Simulation summary

MgZnGeO4 (Imma) by DFT (PBEsol) => Voigt–Reuss–Hill shear modulus 83.25 GPa, modulus of elasticity (Hill average) 215.9 GPa, highest zone-center phonon frequency of the computed cell 736.2 cm-1, Mg2GeO4–Zn2GeO4 mixing energy (Fd-3m endmembers as reference) -5.026 meV per atom, ν_VRH 0.296, longitudinal sound velocity v_l (polycrystalline) 7.402 km s⁻¹
delta-WN by PET-OMAD-S (machine-learned potential) => Voigt–Reuss–Hill shear modulus 116.7 GPa, modulus of elasticity (Hill average) 316.1 GPa, C11 553.9 GPa, C12 214.3 GPa, C13 286.4 GPa, C33 571.0 GPa; vs experiment: WN (phase not stated): Young's modulus 390 GPa (single crystal)
MgYCuP2 (P3m1) by PET-MAD-S 1.6 (machine-learned potential) => Voigt–Reuss–Hill shear modulus 49.11 GPa, modulus of elasticity (Hill average) 120.9 GPa, C11 163.9 GPa, C12 43.59 GPa, C13 45.26 GPa, C33 97.91 GPa
RbNaMgO2 (C2/c) by DFT (PBEsol) => Voigt–Reuss–Hill shear modulus 15.48 GPa, modulus of elasticity (Hill average) 42.37 GPa, ν_VRH 0.368, longitudinal sound velocity v_l (polycrystalline) 4.636 km s⁻¹, shear sound speed (polycrystalline) 2.117 km s⁻¹
Ti3Zn (Pm-3n) by HISS => Voigt–Reuss–Hill shear modulus 80.54 GPa, modulus of elasticity (Hill average) 199.6 GPa, C11 251.4 GPa, C12 65.72 GPa, C44 73.24 GPa, ν_VRH 0.239
SrAl2As2 (P63/mmc) by DFT (PBEsol) => Voigt–Reuss–Hill shear modulus 38.59 GPa, modulus of elasticity (Hill average) 95.13 GPa, C11 113.4 GPa, C12 33.66 GPa, C13 32.26 GPa, C33 110.7 GPa
ZrNb2Si2 (P4/mbm) by PET-OMAD-S (machine-learned potential) => Voigt–Reuss–Hill shear modulus 100.6 GPa, modulus of elasticity (Hill average) 248.8 GPa, C11 304.9 GPa, C12 81.74 GPa, C13 96.86 GPa, C33 258.6 GPa
InGa5Sb6 (P3m1) by MACE-MPA-0+D3(BJ) (machine-learned potential) => Voigt–Reuss–Hill shear modulus 23.33 GPa, modulus of elasticity (Hill average) 60.87 GPa, C11 90.06 GPa, C12 35.09 GPa, C13 29.13 GPa, C33 100.5 GPa
ScAlO3 (R-3) by DFT (PBEsol) => Voigt–Reuss–Hill shear modulus 100.3 GPa, modulus of elasticity (Hill average) 259.3 GPa, C11 367.1 GPa, C12 171.2 GPa, C13 121.5 GPa; vs experiment: ScAlO3 (perovskite, Pnma): shear modulus 140 GPa (isotropic aggregate)
AcLuSe3 (Cmcm) by MACE-MPA-0 (machine-learned potential) => Voigt–Reuss–Hill shear modulus 28.54 GPa, modulus of elasticity (Hill average) 73.24 GPa, ν_VRH 0.283, longitudinal sound velocity v_l (polycrystalline) 3.541 km s⁻¹, shear sound speed (polycrystalline) 1.948 km s⁻¹, Debye temperature from elastic wave velocities 212.4 K
Ta4Nb2C3 (P31m) by SevenNet-l3i5 (machine-learned potential) => Voigt–Reuss–Hill shear modulus 92.71 GPa, modulus of elasticity (Hill average) 247.2 GPa, C11 365.4 GPa, C12 157.5 GPa, C13 186.0 GPa, C33 447.6 GPa
Sr4Te2BrCl3 (Cm) by HSE06+D3(BJ) => Voigt–Reuss–Hill shear modulus 17.03 GPa, modulus of elasticity (Hill average) 44.37 GPa, highest zone-center phonon frequency of the computed cell 194.5 cm-1, Sr2TeBr2–Sr2TeCl2 mixing energy (P-3m1 endmembers as reference) 5.090 meV per atom, ν_VRH 0.303, longitudinal sound velocity v_l (polycrystalline) 3.787 km s⁻¹